{"compound": "Rb3Ag2PdCl9", "space_group": "P-3m1, #164", "method": "r2SCAN+rVV10", "mean Bader basin volume V_Bader of Rb [Å^3]": 27.5, "mean Bader basin volume V_Bader of Ag [Å^3]": 16.1, "mean Bader basin volume V_Bader of Pd [Å^3]": 13.8, "mean Bader basin volume V_Bader of Cl [Å^3]": 27.9}
{"compound": "Ti5Sn3P", "space_group": "P63/mcm, #193", "method": "DFT (r2SCAN)", "mean Bader basin volume V_Bader of Ti [Å^3]": 11.8, "mean Bader basin volume V_Bader of Sn [Å^3]": 27.2, "mean Bader basin volume V_Bader of P [Å^3]": 19.2}
{"compound": "Ta3Nb2In", "space_group": "C2/m, #12", "method": "DFT (r2SCAN)", "mean Bader basin volume V_Bader of Ta [Å^3]": 18.5, "mean Bader basin volume V_Bader of Nb [Å^3]": 17.7, "mean Bader basin volume V_Bader of In [Å^3]": 20.6}
{"compound": "La2YMg5", "space_group": "I4/mmm, #139", "method": "DFT (r2SCAN)", "mean Bader basin volume V_Bader of La [Å^3]": 31.9, "mean Bader basin volume V_Bader of Y [Å^3]": 25.1, "mean Bader basin volume V_Bader of Mg [Å^3]": 27.0}
{"compound": "AgInSnBr6", "space_group": "P42nm, #102", "method": "r2SCAN+rVV10", "mean Bader basin volume V_Bader of Ag [Å^3]": 19.9, "mean Bader basin volume V_Bader of In [Å^3]": 15.6, "mean Bader basin volume V_Bader of Sn [Å^3]": 23.1, "mean Bader basin volume V_Bader of Br [Å^3]": 36.9}
{"compound": "ThZn3Ga", "space_group": "I4mm", "method": "DFT (r2SCAN)", "mean Bader basin volume V_Bader of Th [Å^3]": 24.0, "mean Bader basin volume V_Bader of Zn [Å^3]": 16.6, "mean Bader basin volume V_Bader of Ga [Å^3]": 19.0}
{"compound": "Sc6RhAl3", "space_group": "P21/m, #11", "method": "DFT (r2SCAN)", "mean Bader basin volume V_Bader of Sc [Å^3]": 13.1, "mean Bader basin volume V_Bader of Rh [Å^3]": 31.6, "mean Bader basin volume V_Bader of Al [Å^3]": 29.2}
{"compound": "Sr2NiGe2", "space_group": "C2/m, #12", "method": "DFT (r2SCAN)", "mean Bader basin volume V_Bader of Sr [Å^3]": 20.6, "mean Bader basin volume V_Bader of Ni [Å^3]": 19.3, "mean Bader basin volume V_Bader of Ge [Å^3]": 30.2}
{"compound": "Y3MgCu2AgIn2", "space_group": "Amm2", "method": "DFT (r2SCAN)", "mean Bader basin volume V_Bader of Y [Å^3]": 17.3, "mean Bader basin volume V_Bader of Mg [Å^3]": 8.3, "mean Bader basin volume V_Bader of Cu [Å^3]": 27.3, "mean Bader basin volume V_Bader of Ag [Å^3]": 28.4, "mean Bader basin volume V_Bader of In [Å^3]": 26.8}
{"compound": "Lu5Si3", "space_group": "P63/mcm, #193", "method": "DFT (r2SCAN)", "mean Bader basin volume V_Bader of Lu [Å^3]": 17.6, "mean Bader basin volume V_Bader of Si [Å^3]": 30.0}
{"compound": "AgICl5", "space_group": "P-1, #2", "method": "r2SCAN+rVV10", "mean Bader basin volume V_Bader of Ag [Å^3]": 17.1, "mean Bader basin volume V_Bader of I [Å^3]": 26.2, "mean Bader basin volume V_Bader of Cl [Å^3]": 30.1}
{"compound": "PdGa3Sn", "space_group": "P21/m", "method": "DFT (r2SCAN)", "mean Bader basin volume V_Bader of Pd [Å^3]": 19.1, "mean Bader basin volume V_Bader of Ga [Å^3]": 16.7, "mean Bader basin volume V_Bader of Sn [Å^3]": 23.8}